Computed values

r²SCAN predicts that Ca$_2$YLuCo$_4$Ge$_4$ in #12 (remark: doubtful: the cell and its end members may not have kept one structure) has a formation energy referenced to the P$\bar{3}$m1 phases of CaYCo$_2$Ge$_2$ and CaLuCo$_2$Ge$_2$ of 6.624 meV atom⁻¹.